First-principles data

HSE predicts that the vacancy-vacancy pair (V_C–V_C) in 4H-silicon carbide (P63mc, #186) (kk configuration on C sites, total magnetic moment 1 μ_B for q = -1 and 0 μ_B for q = -2) has a (-2/-1) double acceptor level above the valence band of 2.80 eV and a (-2/-1) double acceptor level below the conduction band of 0.34 eV. HSE predicts that a nickel-on-hafnium substitution in monoclinic hafnium oxide (P21/c, #14) (remark: less sure for a partly filled d or f shell; a charge may not be stable; the host's gap may be too narrow; this method missed its lab check) has a (-3/-2) triple acceptor level above the valence band of 5.43 eV and a (-3/-2) triple acceptor level below the conduction band of 0.25 eV.